Computed values

When BiInTe2 [R3m] is calculated with PBEsol, the mean surface energy of the equilibrium shape is 0.273 J/m², the flatness of the equilibrium shape is 1.32, the elongation of the equilibrium shape is 1, the sphericity of the equilibrium shape is 0.92 and the formation energy of a 5 nm particle is -0.120 eV per atom. We ran optB86b-vdW on PdSeO4 [C2/c] and found that its calculated band gap is 1.3 eV. We ran r2SCAN+U on rhombohedral Zn₂FeInTi₂(PO₄)₆ [R3] and found that its bulk modulus is 137 GPa. In experiments on Zn2SnO4 (inverse spinel, Fd-3m), the electron mobility is 20 cm²/(V s) (approximate typical value, disordered degenerate n-type sputtered films). We ran AMSET in r2SCAN with spin-orbit coupling on inverse spinel Zn2SnO4 [Imma] (temperature: 300, carriers: electrons, doping: 19) and found that its mobility of electrons at 300 K by AMSET is 238 cm²/(V s), its Seebeck coefficient with 10¹⁹ electrons per cm³ at 300 K by AMSET is -115 μV/K and its peak power factor with electrons at 300 K by AMSET is 3.6 μW/(cm K²). We ran r2SCAN on a neutral Al vacancy defect in hexagonal CaAu₆Al₄ [P6̄m2] (Al-rich regime) and found that its formation energy is 1.2 eV. We ran r2SCAN+rVV10 on orthorhombic Y₄PbS₂ (023) [Cmcm] and found that its surface energy is 1.1 J/m2. When orthorhombic YFe₂B₆ [Immm] (NM calculation) is calculated with r2SCAN, the formation energy is -0.4 eV/atom. We ran r2SCAN on orthorhombic La₃NiIr₂ [Cmcm] and found that its magnetic moment is 0.0 μB/atom. We ran HSE06 on cubic Ba₂₄W₇TeO₄₈ [Fm3̄m] and found that its calculated band gap is 4.2 eV. We ran HSE06 on rhombohedral Sr₇Zr(BO₃)₆ [R3̄] and found that its calculated least direct gap is 5.89 eV and its calculated band gap with spin-orbit coupling is 5.86 eV. When Cs2Te2 [P63/mmc] is calculated with r2SCAN+rVV10, the magnetic moment is 0.0 μB/atom. When monoclinic K₃TcN₃ [P2₁/c] is calculated with an optimally tuned hybrid (PBE-based, with a spin-orbit correction), the calculated excess of the least direct gap over the band gap, by the optimally tuned hybrid is 0.10 eV. We ran r2SCAN on the (0001) surface of La2CCl [R-3m] and found that its work function is 3.4 eV. We ran PBEsol on W8Cr [I4/mmm] and found that its magnetic moment is 0.0 μB/atom. When monoclinic NaLaTe₂ [P2₁/m] is calculated with r2SCAN, the magnetic moment is 0.0 μB/atom. When rhombohedral Sc₂RuZn₃ (101̄1) [R3̄m] is calculated with r2SCAN (remark: on the second side of (10−11), with the saddle 0.87 eV below the gas), the barrier to splitting gaseous N2 in r2SCAN is 0.00 eV. When orthorhombic Nd₂S₃ (013) is calculated with r2SCAN+rVV10 (remark: about 1.7 eV more on a face of like energy; 4f levels left out), the semilocal electron affinity is 4.19 eV and the semilocal ionisation energy is 4.90 eV. We ran r2SCAN+rVV10 on Ti3O [P-31c] and found that its density is 4.94 g/cm³, its energy above competing phases is 7 meV/atom, its cohesive energy is 5.96 eV/atom and its states at Fermi level is 0.52 per eV per atom. When orthorhombic LaInO3 [Pnma] is calculated with G0W0 from r2SCAN, the calculated band gap by G0W0 is 4.70 eV. We ran r2SCAN on cubic Ti₆PtSb (110) [Pm3̄] and found that its surface energy is 2.0 J/m2. Measurements on CuGaTe2 (I-42d) find a density of 5.99 g/cm³ (chalcopyrite) and a cohesive energy of 3.239 eV per atom (heat of atomization). We ran r2SCAN on chalcopyrite CuGaTe₂ and found that its density is 5.90 g/cm³, its energy above competing phases is -36 meV/atom and its cohesive energy is 3.16 eV/atom. When a neutral Si vacancy defect in olivine-type Mn₂SiS₄ is calculated with r2SCAN, the change of the net moment by a vacancy is 3.22 μB. When orthorhombic V₃SiN [Cmcm] is calculated with PBEsol, the magnetic moment is 0.0 μB/atom. When rhombohedral YGaO₃ [R3̄] is calculated with r2SCAN, the shear modulus is 59 GPa and the Young's modulus is 158 GPa.